Computed values

With r2SCAN meta-GGA, we obtain for Mn at the Mo/α-Al₂O₃ coincidence phase boundary, (110) plane of Mo against the Al-terminated (0001) plane of α-Al₂O₃ (lowest-energy site, one solute atom per 0.77 nm², 11:4 surface unit cell match, twist angle 7.1°, Al₂O₃ strain 2.4% and -3.9%) (remark: an idealized interface, with no sites tried inside the Al2O3) a r_min(Mn–O) measured from the solute of 1.98 Å, a r_min(Mn–Mo) measured from the solute of 2.51 Å, a r_min(Mn–Al) measured from the solute of 2.62 Å, a Bader charge of solute Mn of 0.43 e, a m_Hirshfeld of the Mn solute of 3.64 Bohr magnetons and a V_Vor(Mn solute) of 14.0 Å³.